DFT results

PET-OMat corrected by r2SCAN, by classical dynamics run on NbCaF6 (R-3m, rhombohedral) finished: average linear thermal expansion coefficient from 300 to 800 K = -1.8 10⁻⁶/K